formula  space group  system  functional  mean outward shift of the defect site's first shell of neighbours [Å]  largest shift of a host atom [Å]
RbLi2YCl6  R-3  neutral Li vacancy, 40-atom cell  PBEsol  0.179  0.292